Calculated properties

c-BN, nearest-neighbor Si_{B}–O_{N} pair, charge +1, spin 1/2, about Cs symmetry, nucleus: B with 3 N at 1.51 to 1.56 Å, with the most spin by DFT-HSE06 (remark: this charge is never the stable one; in a test radical the isotropic part was over 25% off the all-electron value) → principal ¹¹B hyperfine value (smallest in size) 60.9 MHz, principal ¹¹B hyperfine value (middle in size) 64.2 MHz, principal ¹¹B hyperfine value (largest in size) 147 MHz, core-polarization part of the isotropic ¹¹B hyperfine coupling -40.0 MHz